| Formula | Symmetry | System | Theory | Remark | Result |
|---|---|---|---|---|---|
| the reaction BBB* → B2* + B* on Al/Sc-terminated Al3Sc(111) | - | - | harmonic transition-state theory on RPBE//rev-vdW-DF2 | the surface itself rearranges | log10 of the forward rate constant in s⁻¹ at 200 °C 3.7; log10 of the forward rate constant in s⁻¹ at 300 °C 5.4; log10 of the forward rate constant in s⁻¹ at 400 °C 6.5 |
| Σ5 (790)/(11 -3 0)[001] asymmetric tilt grain boundary in bcc Ta | - | - | r²SCAN | not checked against measurements | W$_{sep}$ (work of separation) 3.87 J/m2 |
| gaseous Ir(CO)(PH3)⁺ | - | singlet, cation of: carbonyl(phosphine)iridium | r2SCAN-D4//ωB97X-D3(BJ) | - | relative electronic energy of the triplet (singlet = 0) 0.53 eV |
| β-Si3N4(0001) with 6.0 NH2 and 6.0 NH per nm² | - | Ru atom (in C8H8O2Ru; bonded to 6 C, and to N of the surface) of the adsorbed product of the step Ru(chd)(CO)3 → Ru(chd)(CO)2* + CO (chd = 1,3-cyclohexadiene), coverage 0.67 per nm² | r2SCAN ΔSCF on r2SCAN+rVV10 geometries | its lab check passed, but had no case like this; its calibration, in a metal, may not carry over; the product may have lower forms; less sure for a transition metal in a compound | ruthenium 3d5/2 ionisation energy referred to the adsorbate-free surface's vacuum level after calibration against a single measured line 285.00 eV |
| gaseous GeH3(OSiMe3)⁻ | - | doublet, anion of: (trimethylsiloxy)germane | ωB97X-D3(BJ) | the ion is at best metastable | Hirshfeld partial charge on germanium 0.01 e; lowest Hirshfeld charge of any monatomic H ligand on the Ge centre -0.18 e; max. Hirshfeld charge per terminal H on central Ge -0.13 e; Hirshfeld charge on the trimethylsiloxo ligand -0.58 e; Hirshfeld spin population on the Ge atom 0.57; minimum Hirshfeld spin population on a terminal H atom bonded to the central Ge 0.01 |
| a-InGaO (In:Ga = 2:1) | - | O atom (bonded to 4 In; 3.52 Å from the defect) at an O vacancy (charge +2; the missing O was bonded to 3 In and 1 Ga; nearest metals Ga at 2.1 Å, In at 2.2 Å, In at 2.6 Å, In at 2.6 Å and Ga at 3.3 Å) | HSE06 on r2SCAN geometries | such values missed their lab check; a learned potential made the glass | C_Q (e²qQ/h) of ¹⁷O 3.01 MHz |
| first transition state in the aqueous cleavage of the Si-N bond of Si(NH2)2F-NHSiH3 (a cluster model of silicon nitride) by F⁻ | - | 2 further explicit waters, etchant at 1 mol/L, associative path; at this point: Si-O forms and H transfer | B3LYP-D4/C-PCM | - | distance between the central Si and the leaving N 1.721 angstrom; absolute value of the imaginary frequency 138 1/cm; length of the partially formed Si-O bond 2.359 angstrom; angle θ between the incipient bond and the bond to the leaving group (LG) 79 ° |
| interstitial H inside the layer in free-standing monolayer 2H-MoTe2 | - | - | dielectric-dependent range-separated hybrid r2SCAN | such values missed their lab check | (0/+) thermodynamic transition level above the valence band edge 1.09 eV; (0/+) thermodynamic transition level below the conduction band edge 0.81 eV; ε(+1/0) vs. vacuum -4.31 eV |
| initially unpassivated copper (100) surface with bromine adsorbed to an areal density of 3.9 atoms/nm² | - | reaction HBr(g) → Br(surface) + 1/2 H2(g), A = 1.01 nm² per surface cell | RPBE//r2SCAN+rVV10 | r2SCAN+rVV10 missed its lab check | average ΔE of reaction over the coverage range from zero to the present coverage -1.07 eV |
| tetragonal germania | - | pair made of a F substitutional on O and a Ge vacancy defect (F$_{\mathrm{O}}$–v$_{\mathrm{Ge}}$), energetically preferred configuration in each charge state | HSE | not checked against measurements | (3-/2-) thermodynamic transition level above the valence band edge 1.77 eV; pressure coefficient of the (-2/-3) transition level relative to the valence band maximum 10 meV/GPa; linear pressure coefficient of E$_{CBM}$ − ε(-2/-3) 43 meV/GPa |
| a single H adatom on Ag(111) | - | - | r2SCAN+rVV10 | this method missed its lab check on barriers | adatom migration barrier for hopping in the most favourable direction 0.106 eV |
| a-InZnO (In:Zn = 1:5) | - | Zn atom (bonded to 4 O; 3.89 Å from the defect) at an O vacancy (charge +2; the missing O was bonded to 4 Zn; nearest metals Zn at 2.0 Å, Zn at 2.4 Å, Zn at 2.4 Å, Zn at 2.5 Å and Zn at 3.2 Å) | r²SCAN | such values missed their lab check; a learned potential made the glass; includes a lasting rearrangement of the glass | ⁶⁷Zn NQCC (C_Q) -20.5 MHz; η (EFG) 0.89 |
| Nb2CAs MAX phase | P63/mmc | r2SCAN structure | HSE06 + Boltzmann transport with a constant mean free path | the same calculation in r2SCAN missed its lab check | single-band carrier concentration at 295 K from the absolute value of the mean R$_H$ 8.08 ×10²² cm⁻³; μ$_{Hall}$/ℓ (T = 295 K, MFP ℓ in nm) 0.598 cm²/(V s) |
| SiO$_2$(101) (α-cristobalite, 4.9 single silanols/nm²) | - | band of the O-H stretch of weakly hydrogen-bonded OH bonded to Si (one mode per cell) at the reacting site before the step O-H* + SiH2I2 → O-SiH2I* + HI, A$_{cell}$ = 1.6 nm² | r2SCAN+rVV10 | not checked against measurements | IR intensity per cell from the dynamic dipole normal to the surface 18 km/mol |
| amorphous phase of In-Ga-Zn-O with 2:1:1 cation stoichiometry | - | In atom (bonded to 6 O; 3.80 Å from the defect) at an O vacancy holding one H (charge +1; as H on metal; the missing O was bonded to 1 In and 2 Ga; nearest metals Ga at 1.8 Å, In at 2.0 Å, Ga at 2.7 Å, Zn at 3.2 Å and In at 3.3 Å) | r²SCAN | such values missed their lab check, which had only other elements; a learned potential made the glass | ¹¹⁵In nuclear quadrupole coupling constant (C_Q) -107 MHz; η (EFG) 0.07 |
| wurtzite GaN with 16.7% Sc on the cation sublattice | - | (0001) layer biaxially strained by +2%, one quasi-random Ga$_{40}$Sc$_8$N$_{48}$ structure, one polar domain | GGA-PBEsol | the same calculation in r2SCAN+rVV10 missed its lab check | effective piezoelectric coefficient d$_{33}$,f of a clamped film along the film normal 6.46 pm/V |